Calculated properties

Compound	Space group	Case	Theory	Remark	Result
Cu5Al4	I4/mmm	(110) facet, 22.2 Å thick	r2SCAN	-	surface energy 1.49 J/m2
ordered AlP0.25As0.75	P3m1	silicon substitutional on arsenic (Si_{As}) (site 2 of 3), substituted fraction x = 1/12	WC	doubtful: it includes the strain energy of another functional's geometry	substitution energy 1.97 eV
Cu2C3S3	P-1	Ge substituting for C (site 3 of 3), 1 in 12	PBEsol	doubtful: the average over energy may be far from the value at the Fermi level itself, and can even change the other way	density of states within about 0.4 eV of the Fermi level 0.222 states/eV per atom
Ti3MoAl2	P-3m1	-	EAM (force field)	-	bulk modulus 104 GPa
Al3B3As4Sb2	P3m1	-	PBEsol	-	elastic constant C33 189.9 GPa; elastic constant C44 35.50 GPa; Poisson's ratio (Hill average) 0.281; Vickers hardness (empirical estimate) 6.256 GPa
PtPd5Ag4	P4/mmm	(110) facet, 7.9 Å thick	EAM (force field)	-	surface energy 1.40 J/m2
Ba2AuSi	R3m	(11-20) facet, 4.4 Å thick	r2SCAN	doubtful	density of states within about 0.2 eV of the Fermi level 0.631 states/eV per atom
Sc2Al3Ge2	-	(100) thin film, about 10 Å thick, orientation given in the ordered crystal's axes, with indium in place of the outermost aluminum	LDA	-	work function 4.26 eV